Computed values

Task: estimate the r2SCAN+rVV10//rev-vdW-DF2 result for AlF/IrAl(110), Al/Ir-terminated surface (surface cell area 1.02 nm²) (remark: not checked against measurements).
Answer: mean adsorption energy per adsorbate (negative if bound) (11.7 per nm²) -3.23 eV